TaNbMnB4 [Imm2, No. 44], zirconium substitutional on tantalum, 1 of 5 replaced; HSE; electronic density of states near the Fermi level (within about 0.4 eV) 0.174 states/eV per atom; spin polarization ratio near the Fermi energy -1.91 %; total spin magnetic moment of the cell 13.76 μ_B; largest on-site spin moment 3.179 μ_B
SrIn2I4 [C2/m, No. 12], (110) facet, t_film = 13.3 Å; GGA-PBEsol; ionization potential (IP) 5.18 eV
RuRh2Co2Al5 [Cm], (010) surface, 6.2 Å film; GAM (remark: doubtful: it includes the strain energy of another functional's geometry); surface energy 2.64 J m⁻²
Ti2NiPtGe2 [P-4m2, No. 115]; r²SCAN; K0 162 GPa